Calculated properties

transition-state theory on optB88-vdW//r²SCAN+rVV10 (no better than guessing on published processes) gives the initial uptake of PH3 with no inhibitor on Si0.5Ge0.5(100)-(2×1), with one H on each dimer atom versus amorphous SiO2 with 4.1 OH per nm² (partial pressure of the precursor: 10 Pa) (remark: r2SCAN+rVV10 missed its lab check on sticking probabilities; first steps on ideal surfaces, not a film's selectivity; one patch of a glass that a learned potential made; the limits are for a further step that takes 1 s or no time; the slab has a lower form; this approach missed its lab check on selectivity) a lower bound on log₁₀ of the uptake rate on H-passivated SiGe relative to that on SiO2 (T = 400 °C) of 3.5, a lower bound on log₁₀ of the uptake rate on H-passivated SiGe relative to that on SiO2 (T = 500 °C) of 1.5, a lower bound on log₁₀ of the uptake rate on H-passivated SiGe relative to that on SiO2 (T = 600 °C) of 1.0, a log10 relative uptake rate on H-terminated SiGe vs. SiO2 at 400 °C (upper limit) of 7.4, a log10 relative uptake rate on H-terminated SiGe vs. SiO2 at 500 °C (upper limit) of 7.1 and a log10 relative uptake rate on H-terminated SiGe vs. SiO2 at 600 °C (upper limit) of 6.3.